{"compound": "SiClCH3 adsorbed on the Ru (0001) facet", "method": "RPBE//rev-vdW-DF2", "remark": "the same calculation in rev-vdW-DF2 missed its lab check", "formation energy referenced to gas-phase CH4, SiH4, HCl and H2 [eV]": -1.54}